1. AlSiCN (P3m1, no. 156): r2SCAN, of the electrons alone, at long wavelengths optical birefringence 0.004, RI 2.310
2. KGeI3 (potassium germanium iodide) (Pna21, no. 33): r2SCAN, of the electrons alone, at long wavelengths optical birefringence 0.068, RI 2.300